Calculated properties

## NbSi (space group P213), Ta substituting for Nb, 1 in 16
HSE06 results
electronic density of states near the Fermi level (within about 0.4 eV): 0.322 states/eV per atom

## monoclinic YSc₂Ga₃N₆ (space group C2/m), neutral N vacancy defect (Vac_{N}) (site 2 of 2), 36-atom supercell, referenced to the pure elements
HSE06 results
remark: doubtful: it includes the strain energy of another functional's geometry
defect formation enthalpy ΔHf: 3.69 eV

## rhombohedral InRhF₆ (space group R3̄), Mn atom occupying a Rh lattice site (Mn_{Rh}), 1 out of 4
BEEF-vdW results
remark: doubtful
cell spin magnetic moment: 4 μ_B

## rhombohedral Sc₅C (space group R3̄m), P atom occupying a C lattice site (P_{C}), 1 out of 4
LDA results
electronic density of states near the Fermi level (within about 0.4 eV): 1.411 states/eV per atom

## rhombohedral Hg₂Zn₃Se₄Te(0 1 0) (space group R3m), 6.3 Å thick layer
MS-B86bl results
ionization potential: 5.36 eV

## TaMoSe₄, neutral Ta antisite on the Mo site (Ta_{Mo}) in a sheet, calculated in a cell of 36 atoms
PBEsol results
electronic density of states near the Fermi level (within about 0.4 eV): 0.524 states/eV per atom

## Mg4In2N (space group I41/amd), (110) surface, 4.6 Å film
PBEsol results
surface energy σ: 1.00 J m⁻²

## monoclinic ordered MoSe₁.₅Te₀.₅ (space group C2/m), two-dimensional (2D) nanosheet, 2 monolayers
rVV10 results
ionization potential: 4.73 eV

## cubic ZrRuNiIn (space group F4̄3m)
r2SCAN results
average volume per atom: 16.2 Å³ per atom

## monoclinic PbGe₄SeSTe₃ (space group Cm)
PET-OMAD-S (machine-learned potential) results
average volume per atom: 25.3 Å³ per atom

## trigonal Cd₂HgSe₂Te (space group P3m1)
HSE06 results
calculated widest DOS gap near the Fermi level EF: 0.420 eV
calculated HOMO-LUMO energy gap ΔEHL: 0.420 eV

## rhombohedral Mg₂Cd₃SeTe₄(112̄0) (space group R3m), 4.5 Å thick layer
r2SCAN results
ionization potential: 5.92 eV